Calculated properties

Q: What does HISS give for Ba on Hf's site next to Ta on Hf's site in monoclinic HfO2 (P21/c) (net spin 1 μB at charge 0 and 0 μB at charge -1, in a metastable form at charge -1) (remark: one charge is never the lowest (negative U); the host also self-traps holes; such barriers missed their lab check, and real ones can be far lower)?
A: The Marcus-theory energy barrier to hole capture, initial charge -1 is 0.01 eV.

Task: estimate the DD-r²SCAN result for an arsenic substitutional on oxygen in monoclinic ZrO2 (P2_1/c) (on the O site with 3 Zr neighbours at a mean 2.09 Å, net spin 1 μB at charge +2 and 0 μB at charge +1) (remark: it has rearranged away from the named sites; one charge is never the lowest (negative U); other motions may carry the capture; the host also self-traps holes; such barriers missed their lab check, and real ones can be far lower).
Answer: Marcus-theory energy barrier to hole capture, initial charge +1 1.11 eV